Task: estimate the HSE06 ΔSCF on r²SCAN geometries result for a metal with a share of the trapped electrons at an O vacancy holding one H (charge -1; with two electrons trapped on metals) in glassy Ga₂O₃ (remark: not checked against measurements; a learned potential made the glass; some sites aren't minima in HSE06; some sites include a lasting rearrangement of the glass).
Answer: Ga 2p binding energy shift scatter (1σ, 52 sites where the selected atom is Ga) 0.32 eV